Compound  Space group  System  Functional  Remark  Formation energy [eV per atom]
MgHgZnS3  Imm2  -  SevenNet-l3i5+D3(BJ) (machine-learned potential)  -  -0.84
Cs2LuInI6  P4/mmm  -  PBEsol  -  -1.34
CuKS3U  Cmcm, orthorhombic  -  HSE06  doubtful: it includes the strain energy of another functional's geometry  -1.56
Au5Pd2W  Fmmm, orthorhombic  -  r2SCAN  doubtful: it includes the strain energy of another functional's geometry  0.17
AgFeS2  I-4  -  PET-OMat-S (machine-learned potential)  -  -0.19
ZnHfO3  Pnma  -  SevenNet-l3i5+D3(BJ) (machine-learned potential)  -  -2.65
Ga4GeSb2Se  I-42m, tetragonal  -  PBEsol  -  -0.17
BaGe2IrPb  I4mm, tetragonal  -  SevenNet-l3i5 (machine-learned potential)  -  -0.38
AgCu3S8Si2Zn2  C2, monoclinic  -  PET-OMAD-S (machine-learned potential)  -  -0.56
Nb3S5TaTe3  P3m1, trigonal  -  HSE06+D3(BJ)  doubtful: it includes the strain energy of another functional's geometry  -0.94
Ag2InS2Se  Cc, monoclinic  -  PET-OMAD-S (machine-learned potential)  -  -0.22
Al5Cu2Ni2Si3  Fmm2, orthorhombic  -  PET-OMat-S (machine-learned potential)  -  -0.31
BiPSe3  P21/m, monoclinic  -  SCAN+rVV10  -  -0.05
Ag2CdGeSSe3  Cm, monoclinic  -  PET-OMAD-S+D3(BJ) (machine-learned potential)  -  -0.23
CsNbO3  P4mm, tetragonal  -  RPA@r2SCAN  -  -2.60
IrSe4Sn  P2/m, monoclinic  -  MACE-MPA-0 (machine-learned potential)  doubtful: it includes the strain energy of another functional's geometry  -0.32
Al6CuNi3  P3m1, trigonal  -  rMS-RPBEl  doubtful: it includes the strain energy of another functional's geometry  -0.54
CdAl4P4Te  R3m  -  AM05  doubtful: it includes the strain energy of another functional's geometry  -0.41
CrWTiHf2N5  Imm2  -  PBEsol  -  -1.31
Hf2S4Se2Ta  P3m1, trigonal  -  SevenNet-l3i5 (machine-learned potential)  doubtful: it includes the strain energy of another functional's geometry  -1.20
Au3Ba8Cu3Zn2  P1, triclinic  -  r2SCAN  -  -0.33
ClF3Ta  Pm-3m, cubic  -  r2SCAN  -  -2.36
Hg2S2SeZn  I4mm, tetragonal  -  OFR2  -  -0.21
MgO6Si2Sn  R-3, rhombohedral  R3 configuration, 75% heteroatomic pairs  rev-vdW-DF2  -  -2.48